Computed values

* TaNb2Se (P4/nmm): DFT (PBEsol) cell volume per atom 18.3 Å³/atom